Calculated properties

| compound | space group | functional | remark | result |
|---|---|---|---|---|
| HfTiSbAs | P-3m1 | r2SCAN | - | PDOS(E_F) of hafnium 5d orbitals per eV per atom of Hf 0.52; PDOS(E_F) of titanium 3d orbitals per eV per atom of Ti 0.65; PDOS(E_F) of antimony 5s orbitals per eV per atom of Sb 0.005; PDOS(E_F) of antimony 5p orbitals per eV per atom of Sb 0.048; PDOS(E_F) of arsenic 4s orbitals per eV per atom of As 0.001; PDOS(E_F) of arsenic 4p orbitals per eV per atom of As 0.026 |
| Cu2PtGa | P21/m | r2SCAN | - | optical reflectivity R at 450 nm 51 %; optical reflectivity R at 550 nm 59 %; optical reflectivity R at 633 nm 62 %; optical reflectivity R at 650 nm 63 % |
| orthorhombic Al5Rh6Ti | Cmmm, #65 | r2SCAN | - | average Bader charge of Ti 1.54 e; average Bader charge of Rh -1.94 e; average Bader charge of Al 2.03 e |
| Sr2Pd4ZnSn3 | P-4m2 | r2SCAN | - | ε″ (interband, 3 eV) 5.9; ε″ (interband, 5 eV) 5.4 |
| KPt5Ge2 | Immm | r2SCAN | - | resistivity–mean free path product along the worst axis 24.5 ×10⁻¹⁶ Ω m² |
| triclinic C13H11BrF3NO4 | P-1, #2 | r²SCAN+rVV10 shifted to the HSE06 gap | - | n (λ = 589 nm, E at 40° to b) 1.53; n (λ = 589 nm, E at 51° to b) 1.79; n(589 nm) at 30° from the a axis 1.80 |
| tetragonal Zn8Rh4Ca | I4/mmm, #139 | r2SCAN | - | occupation n_4d per Rh atom 8.8; centre of gravity of the occupied Rh 4d states with respect to the Fermi energy -2.35 eV; occupation n_3d per Zn atom 10; centre of gravity of the occupied Zn 3d states with respect to the Fermi energy -7.34 eV |
| triclinic Ti3Am3MnNaO12 | P1, #1 | r²SCAN+U | - | computed VBM–CBM gap 0.3 eV |
| tetragonal Pt4CaSr2Ge3 | P-4m2, #115 | r2SCAN | - | density of states at the Fermi energy including spin-orbit interaction 0.52 per eV per atom |
| LiRaP | Pnma | r²SCAN+rVV10 | - | main component V_zz of the EFG tensor at Li 0.33 ×10²¹ V/m²; asymmetry parameter of the electric field gradient at Li 0.13; Li quadrupolar coupling constant C_Q (absolute value) 0.315 MHz; maximum lithium nuclear quadrupole resonance (NQR) frequency 0.158 MHz; main component V_zz of the EFG tensor at Ra 13.4 ×10²¹ V/m²; asymmetry parameter of the electric field gradient at Ra 0.40 |
| Sc4Pt3Ge | R-3m | r2SCAN | - | elastic stiffness C11 185 GPa; elastic stiffness C12 116 GPa; elastic stiffness C13 97.4 GPa; elastic stiffness C33 203 GPa; elastic stiffness C44 35.6 GPa; elastic stiffness C14 -14.3 GPa |
| tetragonal UCTe | P4/nmm, #129 | r2SCAN | - | computed band gap with SOC 0.00 eV |
| monoclinic C10H8Br2CdCl2N2 | P21/c, #14 | r²SCAN+rVV10 | - | main component V_zz of the EFG tensor at N -7.22 ×10²¹ V/m²; asymmetry parameter of the electric field gradient at N 0.23; N quadrupolar coupling constant C_Q (absolute value) 3.57 MHz; maximum nitrogen nuclear quadrupole resonance (NQR) frequency 2.88 MHz; main component V_zz of the EFG tensor at Cd -4.85 ×10²¹ V/m²; asymmetry parameter of the electric field gradient at Cd 0.29 |
| triclinic C14H14N2O2S2 | P-1, #2 | r²SCAN+rVV10 | - | electron DOS mass m_de 7.0 m_e; conduction band effective density of states N_c at 300 K 4.7e+20 per cm³; energy separation to the next conduction band 0.03 eV; hole effective mass 7.3 m_e; hole DOS effective mass 9.7 m_e; N_v at 300 K 7.6e+20 per cm³ |
| LaPd6Sn | P4/mmm | r2SCAN | - | occupation n_5s per Sn atom 1.4; centre of gravity of the occupied Sn 5s states with respect to the Fermi energy -7.77 eV; occupation n_5p per Sn atom 2.3; centre of gravity of the occupied Sn 5p states with respect to the Fermi energy -4.51 eV |
| trigonal Al6Ga8Ag | P-3, #147 | r2SCAN | - | ε″ (interband, 3 eV) 12; ε″ (interband, 5 eV) 2.6 |
| tetragonal Pt5MgGe | P4/mmm, #123 | r2SCAN | - | ε″ (interband, 3 eV) 15; ε″ (interband, 5 eV) 6.2 |
| monoclinic MoWCa2O6 | C2/m, #12 | r²SCAN+U | - | average Bader charge of Ca 1.61 e; average Bader charge of W 2.85 e; average Bader charge of Mo 1.98 e; average Bader charge of O -1.34 e |
| BaMg2Se3 | Immm | r²SCAN+rVV10 | - | pressure derivative of the band gap -45.0 meV/GPa; computed volume deformation potential of the band gap a_V 2.26 eV; computed hydrostatic deformation potential of the lowest direct gap (dE/d ln V) 2.17 eV; bulk modulus 50.2 GPa |
| monoclinic NpLi2K2Se4 | C2/m, #12 | r²SCAN+rVV10 | - | computed E_g (direct) 1.35 eV; computed band gap with SOC 1.05 eV |
| LaNiSn | Pnma | r2SCAN | - | PDOS(E_F) of lanthanum 5d orbitals per eV per atom of La 0.57; PDOS(E_F) of lanthanum 4f orbitals per eV per atom of La 0.083; PDOS(E_F) of nickel 3d orbitals per eV per atom of Ni 0.69; PDOS(E_F) of tin 5s orbitals per eV per atom of Sn 0.024; PDOS(E_F) of tin 5p orbitals per eV per atom of Sn 0.55 |
| trigonal ZnMgSeS | P3m1, #156 | r2SCAN | - | elastic stiffness C11 97.3 GPa; elastic stiffness C12 48.8 GPa; elastic stiffness C13 39.5 GPa; elastic stiffness C33 104 GPa; elastic stiffness C44 19.3 GPa; elastic stiffness C14 -1.3 GPa |
| Ta5Ru4Rh | P4/mmm | r2SCAN | metallic, and in good metals electrons carry most of the heat | K/G 3.02; longitudinal wave velocity 5.01 km/s; transverse elastic wave velocity v_t 2.40 km/s; mean sound velocity v_m 2.70 km/s; θ_D 321 K; theoretical minimum κ_L 0.87 W m⁻¹ K⁻¹ |
| HgZn2O3 | Fdd2 | r2SCAN | - | average volume per atom 13 Å3/atom |
| trigonal Th2CH2 | P-3m1, #164 | r2SCAN | - | formation enthalpy -0.6 eV/atom |
| monoclinic Pu2AgK3S6 | C2/m, #12 | r²SCAN+rVV10 | - | average Bader charge of K 0.80 e; average Bader charge of Ag 0.50 e; average Bader charge of Pu 1.97 e; average Bader charge of S -1.14 e |
| tetragonal Ga2Sc3Ge3 | I4cm, #108 | r2SCAN | - | volume-normalized absorption cross section of a small nanosphere in water (400–700 nm) 12 μm²/μm³; volume-normalized absorption cross section of a small nanosphere in water (700–1350 nm) 4.0 μm²/μm³ |
| tetragonal GaPSe4 | I-4, #82 | r²SCAN+rVV10 | - | nearest-neighbour P–Se distance 2.22 Å; nearest-neighbour Ga–Se distance 2.42 Å |
| orthorhombic Sn2MnTe3 | Pnma, #62 | r²SCAN+rVV10 | - | electron effective mass m* 1.10 m_e |
| orthorhombic Ni3Zr2As3 | Pnma, #62 | r2SCAN | - | average volume per atom 15 Å3/atom |
| orthorhombic Bi4La5S | Immm, #71 | r²SCAN+rVV10 | metallic, and in good metals electrons carry most of the heat | K/G 1.76; longitudinal wave velocity 3.64 km/s; transverse elastic wave velocity v_t 2.07 km/s; mean sound velocity v_m 2.30 km/s; θ_D 211 K; theoretical minimum κ_L 0.41 W m⁻¹ K⁻¹ |
| monoclinic RuNiAs | P21/m, #11 | r2SCAN | - | average volume per atom 13 Å3/atom |